Computed values

- InPd2Zr (space group Fm-3m): DFT-LDA volume 17 Å³ per atom
- VZrGe (space group I4/mmm): r2SCAN+SOC density of electronic states g(E) within roughly 0.4 eV on either side of the Fermi level 0.576 states/eV per atom
- AlB2P2As (space group Imm2), +0.5% biaxial strain in the (100) plane: mTASK theoretical Eg (direct) 0.821 eV
- PtNi3O6 (space group R3), +3% biaxial strain in the (0001) plane: GGA-PBEsol volume 10 Å³ per atom
- MgSe2 (space group Pnnm): HSE theoretical Eg (direct) 2.211 eV
- 15R-zinc sulphide, +3.6% [11-20] uniaxial strain, lateral dimensions fixed: GW (G0W0@r2SCAN) theoretical E_gap 3.4 eV [experiment: unstrained ZnS (β, F-43m): band gap 3.6 eV (0 K)]
- La5YO9 (space group P31m): GGA-PBEsol incompressibility 127 GPa
- Lu3MgN (space group Pm-3m): MACE-MPA-0 (machine-learned potential) (remark: without LO-TO splitting) highest-frequency Γ mode without LO–TO splitting 330 cm-1
- Ti4PN2S (space group P-6m2): optB88-vdW density of electronic states g(E) within roughly 0.2 eV on either side of the Fermi level 0.409 states/eV per atom
- SnAuCu (space group I4/mmm), under biaxial strain of +1.5% in the (001) plane: MS-PBEl (remark: doubtful) strain energy Es 2.589 meV atom⁻¹
- Ga2In2S3Se (space group Cm): HISS theoretical Eg (direct) 2.237 eV
- GaIn2Y2N5 (space group R-3m): r²SCAN static k value 49
- Al3Cu (space group C2/c): HSE theoretical E_gap 0.0 eV
- Sn3InC3N (space group Pm): LAK conduction-band effective mass 0.12 mₑ
- InAl3As2Sb2 (space group R3m), +1.5% biaxial strain in the (0001) plane: r²SCAN volume 28 Å³ per atom
- chalcopyrite cadmium tin arsenide, under biaxial strain of +0.8% in the (110) plane: MACE-MPA-0+D3(BJ) (machine-learned potential) strain energy Es 0.832 meV atom⁻¹, half-trace of the in-plane stress tensor (compression negative) 0.592 GPa